{"formula": "In27P26N", "sg": "F-43m", "xc": "r2SCAN+rVV10", "total magnetic moment per atom [μB/atom]": 0.00}